Crystal  Symmetry  System  Theory  Work function Φ [eV]
CaNi2As2 (calcium nickel arsenide)  I4/mmm  (1 0 5) face, non-spin-polarized  r²SCAN  3.5
InHf3N2 (indium hafnium nitride)  P63/mmc  (10-10) face  r²SCAN  3.4
(10-10)-oriented Zr2AlN MAX phase surface  -  -  r²SCAN  3.6
Sc3Ni7B2  P63/mmc  (10-12) surface, no spin  r²SCAN  4.0
(1 0 0)-oriented Ge1 Ir2 Sb1 Ta1 Zr1 surface  P-4m2  -  r²SCAN  4.0
Mg2PtGa intermetallic  P63/mmc  (10-12) face  r²SCAN  3.8
Th2Ni2Bi  P4/mbm  (201) surface, no spin  r²SCAN  3.3
Li12Al13O26 (lithium aluminum oxide)  P-1  (0 0 1) face  r²SCAN  4.0